Simulation summary

We ran HSE06 on an N atom (bonded to 1 F at 1.43 Å and 2 Si at 1.75 Å; bonded to the added F; 4.5 Å into the amorphous Si4O5N2 from the interface) at an N dangling bond (backed by two Si) with added F (charge 0; 5.0 Å into the amorphous Si4O5N2 from the interface) in a stack of Si4O5N2 on (001) silicon (remark: one small model of the interface) and found that its ground-state intrinsic atomic orbital (IAO) charge on the nitrogen atom is -0.58 e.
When the reaction Si-H + HCl → Si-Cl + H2 of one molecule with one Si-H bond in silicon-rich hydrogenated amorphous silicon nitride (SiN:H) with 13% H (modelled as Si52N56H16) (at one 1.48 Å bond picked for a low transition state, with the attacked Si bonded to 1 H and 3 N, and the leaving H to 1 Si) is calculated with PBE0-D3(BJ) on r²SCAN+rVV10 geometries (remark: not checked against measurements; the glass is a bond-switching model), the energy of the pre-reaction complex relative to the gas-phase molecule and the bare glass is -0.41 eV.
We ran harmonic transition-state theory on r²SCAN+rVV10//rev-vdW-DF2 on the reaction Al(CH3)F* → Al(CH3)* + F* on Al-terminated Ni2Al3(10-11) (remark: the same calculation in rev-vdW-DF2 missed its lab check on barriers) and found that its log10 of the forward rate constant in s⁻¹ at 200 °C is 7.7, its log10 of the forward rate constant in s⁻¹ at 300 °C is 8.7, its log10 of the forward rate constant in s⁻¹ at 400 °C is 9.4 and its log10 kb (s⁻¹ per site, unit coverages) at 300 °C is 6.1.
We ran r²SCAN-D4//ωB97X-D3(BJ) on gaseous SbCl3(OMe2) (name: trichloro(dimethyl ether)antimony) (remark: not checked against measurements) and found that its first vertical ionization energy is 9.43 eV, its IP_ad is 9.12 eV, its vertical electron affinity is 0.22 eV, its adiabatic electron affinity for forming the anion as weakly bound fragments is 1.76 eV and its vertical electron detachment energy of the weakly bound anionic fragment complex is 3.55 eV.
We ran HSE06-D3(BJ)//r²SCAN+rVV10 on the reaction O-H* + O-Hf(OH)3* → (O)2Hf(OH)2* + H2O (condensation; following O-H* + HfCl4 → O-HfCl3* + HCl and then O-HfCl3* + H2O → O-HfCl2(OH)* + HCl and then O-HfCl2(OH)* + H2O → O-HfCl(OH)2* + HCl and then O-HfCl(OH)2* + H2O → O-Hf(OH)3* + HCl; the grafted Hf is bonded to one O and two OH of the surface) on hydroxylated α-Al2O3 substrate, (0001) face, bridging OH site density 15.3 nm⁻² (surface supercell of 1.37 nm²) (remark: not checked against measurements) and found that its E_rxn to the isolated products, best site sampled is 1.02 eV.
When Y,V-codoped polar orthorhombic ZrO2 (Pca2₁) with 9.38% Y and 9.38% V on the cation sites (relaxed lattice parameters and positions (zero stress), one Zr26Y3V3O64 SQS, no configurational averaging) is calculated with r²SCAN+rVV10 (remark: not checked against measurements; the polar phase is strongly distorted), the calculated electronic band gap (counting any defect levels) is 2.4 eV.
When an O atom (bonded to 1 In and 3 Zn; 3.56 Å from the defect) at an O vacancy (charge 0; the missing O was bonded to 1 In, 1 Ga and 2 Zn; nearest metals Zn at 1.6 Å, Zn at 1.6 Å, In at 2.0 Å, Ga at 2.3 Å and Zn at 3.3 Å) in In-Ga-Zn oxide (amorphous, 2:1:3 metal atomic ratio) is calculated with HSE06 on r²SCAN geometries (remark: such values missed their lab check; a learned potential made the glass), the ¹⁷O quadrupole coupling constant (C_Q) is -3.28 MHz.
When an antiparallel bilayer of Bi2Se3 in AbCaB CbAcB stacking (sites lettered from the bottom, anions in capitals) is calculated with HSE06 on r²SCAN+rVV10 geometries (remark: not checked against measurements), the VBM with respect to the top-side vacuum level (at 0.05 of the way from Γ to M) is -6.060 eV, the layer-projected weight of the valence band maximum (VBM) on layer 1 from the bottom is 48 %, the layer-projected weight of the valence band maximum (VBM) on layer 2 from the bottom is 52 %, the energy of the conduction band bottom at the zone centre with the top-side vacuum level set to zero is -4.965 eV, the contribution of layer 1 from the bottom to the conduction band minimum is 56 % and the contribution of layer 2 from the bottom to the conduction band minimum is 44 %.
We ran PBEsol on the band of the rock of CH3 bonded to Si (mixed with the antisymmetric Si-C stretch of CH3 bonded to Si; the 3rd highest in wavenumber of 3 such; one mode per cell) at the reacting site after the step N-H* + SiMe3Cl → N-SiMe2Cl* + CH4 on β-Si3N4(0001) with 6.0 NH2 and 6.0 NH per nm² (1.5 nm² cell) (remark: not checked against measurements; the product may have lower forms) and found that its infrared intensity I⊥ (per cell, field perpendicular to the surface plane) is 0.1 km/mol.
We ran HSE06 on the (Cr_i + In_Si) complex in Si (charge 0, spin 5/2, about C3v symmetry, nucleus: Si with 4 Si at 2.35 to 2.36 Å, 4.52 Å from the atom with the most spin, mean of 3 alike) (remark: the isotropic part lacks core polarization) and found that its ²⁹Si principal hyperfine coupling constant (smallest in magnitude) is -2.67 MHz, its ²⁹Si hyperfine parameter A2 (principal values ordered by magnitude) is -2.82 MHz and its largest-magnitude principal value of the ²⁹Si hyperfine tensor is -3.35 MHz.
We ran ωB97M-V//r²SCAN+rVV10 on the ligand transfer F* + HCl → Cl* + HF, which hands Cl to the added Hf atom (originally bonded to 6 F) on HfF4(100) with a single HfF4 unit added (cell area 1.52 nm²) (remark: r2SCAN+rVV10 missed its lab check on barriers; a more strongly bound state lies off this path) and found that its overall activation energy with desorption included, taken as the largest climb from any state to a later one is 0.75 eV.
We ran r²SCAN+rVV10 on a neutral Sn atom on Si's site in clean Si(001)-2×1, with its top layer of As (2.36 nm² cell) (remark: includes a rearrangement of the surface) and found that its mean Sn–host bond distance at a third-layer site beneath a dimer row is 2.50 Å.
When the gas-phase conversion of Ti(CH3O)I3 to Ti(CH3O)2I2 via protonolysis by CH3OH with release of HI is calculated with transition-state theory with Eckart tunneling on ωB97M-V//ωB97X-D3(BJ) (remark: this method missed its lab check on rates), the log10 of the reaction efficiency k/k_coll at 100 °C in the high-pressure limit is -6.2, the log10 of the reaction efficiency k/k_coll at 200 °C in the high-pressure limit is -5.9, the log10 of the reaction efficiency k/k_coll at 300 °C in the high-pressure limit is -5.8 and the log10 of the reaction efficiency k/k_coll at 400 °C in the high-pressure limit is -5.6.
When MoO(OH)I2(a) → MoO2I2(a) + H(a) on the Mo(111) facet is calculated with harmonic transition-state theory on rev-vdW-DF2 (remark: this method missed its lab check on barriers), the log10 of the forward rate constant in s⁻¹ at 200 °C is 1.8, the log10 of the forward rate constant in s⁻¹ at 300 °C is 3.7 and the log10 of the forward rate constant in s⁻¹ at 400 °C is 5.0.
When an O atom (bonded to 3 In and 1 Zn; 2.64 Å from the defect) at an O vacancy (charge 0; the missing O was bonded to 2 In and 2 Zn; nearest metals Zn at 1.4 Å, Zn at 1.5 Å, In at 2.4 Å, In at 2.6 Å and Zn at 3.6 Å) in In-Ga-Zn oxide (amorphous, 3:1:1 metal atomic ratio) is calculated with LAK on r²SCAN geometries (remark: such values missed their lab check; a learned potential made the glass), the ¹⁷O quadrupole coupling constant (C_Q) is 2.35 MHz.
We ran HSE06 on the point defect Si_Mg in magnesium zinc selenide (MgZn3Se4) [P-43m, no. 215] (chemically ordered alloy) and found that its maximum stable charge state is 2 e and its lower limit of the stable charge states is 0.00 e.
When the band of the skeletal bend at Al bonded to C and three O (the lower in wavenumber of 2 such; 2 modes per cell) at the reacting site before the step O-AlMe(OiPr)* + H2O → O-Al(OH)(OiPr)* + CH4 (earlier: AlMe2(OiPr) monomer binds at O-H and loses Me as CH4) on a-InGaZnO4 terminated by OH at an areal density of 6.9 nm⁻² (simulation cell of 1.2 nm²) is calculated with r²SCAN+rVV10 (remark: such values missed their lab check in r2SCAN+rVV10; one small patch, and a learned potential made the glass), the mean harmonic wavenumber weighted by IR intensity is 440 cm⁻¹ and the ν̃_harm with H replaced by ²H is 408 cm⁻¹.
When S on N's site with added H near the interface of Si3N4 on the polar faces of GaN (interface 1 (Si3N4 on Ga-polar GaN(0001)), 3.9 Å into the GaN) is calculated with HISS (remark: one site in one model; not checked against measurements), the energy released on binding a free H atom, with the defect in charge state +1 both before and after is -0.32 eV, the binding energy relative to an isolated H atom (positive if bound) with the Fermi level at the valence band maximum of GaN is 3.40 eV, the energy released on binding a free H atom with the Fermi level in the middle of the GaN band gap is 1.37 eV and the Eb vs. free H atom (EF = Ec of GaN, > 0 if bound) is 1.21 eV.
We ran DD-PBE0 on HSE06 geometries on the (Hf_Zr + C_O) complex in m-ZrO2 (charge +1, spin 1/2, on the O site with 3 Zr at a mean 2.09 Å, about C1 symmetry, nucleus: Zr with 7 O at 2.07 to 2.25 Å, 3.06 Å from the atom with the most spin) (remark: the isotropic part lacks core polarization) and found that its ⁹¹Zr dipolar hyperfine term T (A∥ = a_iso + 2T) is -1.09 MHz.
When N(CH3)3 adsorbed on Al-terminated D023-ZrAl3(110) is calculated with r²SCAN+rVV10//rev-vdW-DF2 (remark: the same calculation in rev-vdW-DF2 missed its lab check on binding energies), the harmonic ΔG_ads at 200 °C, 10 Pa is 0.02 eV, the harmonic ΔG_ads at 300 °C, 10 Pa is 0.27 eV and the harmonic ΔG_ads at 400 °C, 10 Pa is 0.52 eV.
We ran LC-ωPBE-D3(BJ)/SMD//B3LYP-D4 on Si–N bond cleavage by aqueous HF2⁻ in the silicon nitride cluster model Si(OH)3-NH2 (with 2 extra explicit water molecules and 1 M etchant, via an associative route) (remark: this method missed its lab check; ωB97M-V's Si-N barriers are far below those from measured etch rates) and found that its Gibbs free energy of activation ΔG‡ at 25 °C for the greatest climb from the reactants or any previously reached minimum is 41.4 kJ/mol and its log10(k_Eyring/s⁻¹) per bond at 25 °C with 1 mol/L etchant is 5.5.
We ran PBEsol ΔSCF on r²SCAN geometries on the (Si_C + Si_C) complex in 4H-SiC [P6_3mc, no. 186] (4H polytype, charge 0, on the C site with 4 Si at 1.89 Å and the C site with 4 Si at 1.88 to 1.90 Å, atom: Si with 4 Si at 2.14 to 2.16 Å, part of the defect) (remark: such values missed their lab check; the frozen core may make Si's shifts 10 to 20% too large) and found that its Si 2p XPS chemical shift vs. the mean of all silicon sites in the defect-free crystal is -2.75 eV.
When [Hf(C6H4O2)(OH)(H2O)4]⁺ in aqueous solution (pentagonal bipyramidal, singlet, ligand bound by 2 phenolic O; ligand, in any protonation state: catecholate) is calculated with B3LYP-D4/C-PCM with no outer waters, the largest harmonic wavenumber is 3826 cm⁻¹.
When Al_Ti substitutional defect in amorphous TiSi (site average) is calculated with RPBE on r²SCAN geometries (remark: not checked against measurements; a learned potential made the glass; only 2 sites gave a value; sites were chosen for an easy hop of the host's atom), the Q − Q_self for the vacancy hop, with Ti as the self-diffusing atom (barrier difference less binding) is -0.40 eV.